Within PBEsol, tetragonal barium metatitanate (remark: doubtful) is found to have a hole effective mass (harmonic mean over directions) of 1.158 m_e.
Within r²SCAN+D3(BJ), P-aurous bromide ((001)-plane biaxial strain: -1.2%) (remark: doubtful) is found to have a hole effective mass (harmonic mean over directions) of 0.713 m_e.
In experiments on unstrained TiO2 (anatase, I41/amd), the hole mass is 0.8 m_e. Within PBEsol, trigonal titanium(IV) oxide (TiO₂) (P3₂21) ((0001)-plane biaxial strain: +0.8%) (remark: doubtful) is found to have a hole effective mass (harmonic mean over directions) of 1.624 m_e.
Within PBE, rhombohedral Ta₂AgLiO₆ (R3) (remark: doubtful) is found to have a hole effective mass (harmonic mean over directions) of 2.030 m_e.
Within PBE, trigonal Al₂YScO₆ (P3̄m1) is found to have a hole effective mass (harmonic mean over directions) of 1.201 m_e.
Within GFN1-xTB (tight binding), monoclinic WSSe (Cm) ((100)-plane biaxial strain: +1.6%) is found to have a hole effective mass (harmonic mean over directions) of 0.656 m_e, a strain-induced change in total energy of 6.066 meV per atom and an average in-plane stress (tensile positive) of 3.307 GPa.
Within PBEsol, Cd4Be2S3Se3 (P3m1) is found to have a hole effective mass (harmonic mean over directions) of 0.392 m_e.
Within PBE+D3(BJ), monoclinic WMoS₄ (C2/m) ((100)-plane biaxial strain: -1%) is found to have a hole effective mass (harmonic mean over directions) of 0.736 m_e, a strain-induced change in total energy of 3.447 meV per atom and an average in-plane stress (tensile positive) of -3.036 GPa.
orthorhombic Ti₂HfPb₃O₉ (Cmmm) (at 2 GPa) was studied in BLYP (remark: doubtful), where its hole effective mass (harmonic mean over directions) equals 0.526 m_e.
Within mBJ, monoclinic AlGaYN₃ (Cm) ([100] axis strained uniaxially by -1.5%) is found to have a hole effective mass (harmonic mean over directions) of 1.293 m_e.
LiMnAsO4 (I-4) (+1.6% uniaxial strain along [001], other dimensions held) was studied in PBE (remark: doubtful), where its hole effective mass (harmonic mean over directions) equals 8.883 m_e.
Within PW91, rhombohedral ScAgGe₂O₆ (R3̄) is found to have a hole effective mass (harmonic mean over directions) of 1.966 m_e.